First-principles data

Formula  Space group  Method  Theoretical lowest direct bandgap [eV]  Optical transition energy (median) [eV]
VAlO4  I4_1/amd, No. 141  N12-SX  4.616  7.988